Calculated properties

| formula | space group | case | theory | remark | result |
|---|---|---|---|---|---|
| ScBiS2 | C2/c | - | PET-OMAD-S (machine-learned potential) | - | volume 23.8 Å³/atom |
| Sn₂V₂S₇Se | #156 | - | rVV10 | - | minimum optical phonon frequency ω_min at the Γ point (imaginary modes negative) -159.3 cm-1 |
| Fe₇MnTa₄Hf₄ | #215 | - | DFT (PBEsol) | - | compression modulus 214 GPa |
| HgEu₂SeTe₂ | #139 | - | optB88-vdW+U | - | mean density of states in a window of roughly ±0.2 eV centred on E_F 0.444 states/eV per atom; DOS spin polarization near E_F 56.11 %; highest spin moment of any atom 6.680 μB |
| Sn₂Mn | #140 | +2.4% strain applied along the [001] axis | WC | - | net spin moment 0.69 Bohr magnetons per atom |
| NiCo₂Fe₅ | #139 | ε_biax = -1% in the (001) plane | DFT (r2SCAN) | - | calculated band gap 0.00 eV |
| Sn₄Ag₃LiBa₂ | #115 | - | DFT (PBEsol) | - | volume 25.8 Å³/atom |
| CuNi₂Zr₂ | #15 | - | HISS | - | mean density of states in a window of roughly ±0.2 eV centred on E_F 0.458 states/eV per atom |
| TiSb | #198 | - | DFT (PBEsol) | - | compression modulus 116 GPa |
| HfCs₂I₃Cl₃ | #42 | - | DFT (r2SCAN) | doubtful: two programs disagree under PBEsol | volume 40.0 Å³/atom |
| Sc2Al2GaN5 | R-3m | - | PBEsol0 | without LO-TO splitting | highest optical phonon frequency at Γ 793 cm-1 |
| Ga5Al3Se5S3 | P3m1 | +1.5% uniaxial strain along [1-100] | r2SCAN+D3(BJ) | - | calculated band gap 1.29 eV |
| Al2SbBi | R-3m | - | DFT (PBEsol) | - | formation energy 0.09 eV per atom |
| Al₄Ga₂P₃As₃ | #156 | - | GAM | - | C13 26.76 GPa; C33 157.8 GPa; C44 38.68 GPa; Poisson's ratio (Voigt–Reuss–Hill average) 0.226; empirically estimated Vickers hardness 7.051 GPa; longitudinal wave velocity of the polycrystalline aggregate 6.133 km s⁻¹ |
| CoGe₂ | #136 | - | DFT (r2SCAN) | - | mean density of states in a window of roughly ±0.2 eV centred on E_F 0.438 states/eV per atom; polycrystalline shear modulus in the Voigt-Reuss-Hill approximation 56.06 GPa; VRH-averaged elastic modulus E 145.6 GPa; energy difference ΔE with respect to the I4/mcm phase 6.88 meV per atom; Poisson's ratio (Voigt–Reuss–Hill average) 0.298 |
| BiIn | #129 | ε_biax = +1.6% in the (110) plane | r2SCAN+D3(BJ) | - | calculated band gap 0.00 eV |
| La5AuS8 | I-4 | - | DFT (r2SCAN) | - | hole effective mass (harmonic mean over directions) 0.967 mₑ |
| In6GaAs6Sb | R3m | +1.2% biaxial strain in the (0001) plane | PET-OMat-S (machine-learned potential) | - | energy difference ΔE with respect to the unstrained lattice 2.563 meV per atom; average in-plane stress (tensile positive) 1.135 GPa |
| UPSe | #129 | +2.4% strain applied along the [001] axis | DFT (PBEsol) | - | calculated band gap 0.00 eV |
| Lu₈O₈H₇F | #160 | under 20 GPa | hybrid DFT (HSE06) | - | ΔV/V -11.53 % |
| CeK₂F₆ | #189 | - | DFT (r2SCAN) | - | polycrystalline shear modulus in the Voigt-Reuss-Hill approximation 22.64 GPa; VRH-averaged elastic modulus E 59.17 GPa; C11 79.85 GPa; C12 40.23 GPa; C13 24.20 GPa |
| A15 V3Sn | Pm-3n | -1% biaxial strain in the (111) plane | DFT (PBEsol) | doubtful: the average over energy may be far from the value at the Fermi level itself, and can even change the other way | mean density of states in a window of roughly ±0.2 eV centred on E_F 1.531 states/eV per atom |
| MnFeSn | Pnma | -3.6% biaxial strain in the (001) plane | optPBE-vdW | - | mean density of states in a window of roughly ±0.4 eV centred on E_F 0.837 states/eV per atom; DOS spin polarization near E_F -32.36 %; highest spin moment of any atom 2.561 μB |
| PbY₆Ge₃Si₄ | #1 | (001) plane strained biaxially by -4.5%, remaining dimensions unchanged | DFT (r2SCAN) | - | nearest-neighbor distance averaged over all atoms 2.571 Å; shortest Si nearest-neighbour distance 2.319 Å; longest center-to-vertex distance in the Si coordination polyhedron 2.356 Å |